Simulation summary

[r²SCAN] orthorhombic YOF in Pnma, No. 62, (101) surface plane, outermost layer F, subsurface F: change in distance of the outermost F atoms from the slab midplane on relaxation = 0.02 Å
[HSE06] zinc-blende GaP in F-43m, S on P's site next to a vacancy of P (remark: S_P–v_P can rearrange into a lower defect): metastable double donor level (2+/+) above Ev = 0.90 eV, metastable double donor level (2+/+) below Ec = 1.33 eV
[r²SCAN with HSE06 band edges] HP2-SiS₂ in P2₁/c, No. 14, vacant sulfur site, 4e site (0.41, 0.14, 0.58): transition level (2+/0) above Ev = 0.87 eV, transition level (2+/0) below Ec = 3.00 eV, acceptor ionization energy (0/−) = 3.41 eV, acceptor level (0/−) below Ec = 0.45 eV, double acceptor level (−/2−) above Ev = 3.83 eV, double acceptor level (−/2−) below Ec = 0.03 eV
[r²SCAN+rVV10 with HSE06 band edges] orthorhombic GeP₂ in Pbam, No. 55, substitutional silicon on the phosphorus site, site multiplicity 4, Wyckoff letter h, frac. coords 0.11 0.61 0.5: free-to-bound emission linewidth at 300 K (electron capture in charge state 0) = 0.29 eV
[r²SCAN+rVV10 with HSE06 band edges] rhombohedral CdAlSbTe in R3m, No. 160, substitutional chromium on the aluminum site: donor level (+/0) above Ev = 0.13 eV, donor ionization energy (+/0) = 1.65 eV, acceptor ionization energy (0/−) = 0.85 eV, acceptor level (0/−) below Ec = 0.93 eV, double acceptor level (−/2−) above Ev = 1.56 eV, double acceptor level (−/2−) below Ec = 0.22 eV
[CCSD(T) embedded in RPA+] Si, C migration by the vacancy mechanism, diamond-cubic, on Si's site, paired with a vacancy of Si, charge -1, unpaired electrons: 1 (remark: The program warned of gap_may_close and lost_moment; The region's orbitals weren't clearly set apart from the rest in both structures, so the two regions may not be alike; The program warned of embedding_orbital_count_uncertain, gap_may_close and lost_moment; this method missed its lab check): Em (3D) = 2.67 eV
[r²SCAN with HSE06 band edges] tetragonal AlVO₄ in I4̄, No. 82: p-type Fermi-level pinning energy relative to the valence band maximum = 1.56 eV
[HSE06] monoclinic C₈HN₄O₂Rb in P2₁/c, No. 14, (100) surface plane, outermost layer OH, subsurface RbCN₂, from the bulk band edges: valence band maximum below the vacuum level = 5.88 eV
[r²SCAN+U] monoclinic FeSn(PO₄)₂ in P2₁/m, No. 11, (010) surface plane, outermost layer 2 O, subsurface FeSnP₂O₄: surface energy per unit area = 0.59 J/m^2
[r²SCAN+rVV10 with HSE06 band edges] Cu2CdSiTe2Se2 in Fmm2, Ni on Cu's site: ZPL position for electron capture by a center of charge +1 = 0.69 eV, structural relaxation energy after a defect of charge +1 captures an electron = 0.11 eV, peak emission energy Eem for electron capture at charge +1 (if radiative) = 0.58 eV, free-to-bound emission linewidth at 300 K (electron capture in charge state +1) = 0.17 eV
[DD-RSH-CAM] defect chalcopyrite CdAl₂Te₄ in I4̄, No. 82, hydrogen at an interstitial site: transition level (+/−) above Ev = 1.44 eV, transition level (+/−) below Ec = 1.45 eV
[r²SCAN with HSE06 band edges] orthorhombic-I ZrO2 in Pbca, Al on Zr's site: unpaired electron count at charge +2 = 1, unpaired electron count at charge +1 = 0.00, unpaired electron count at charge -1 = 0.00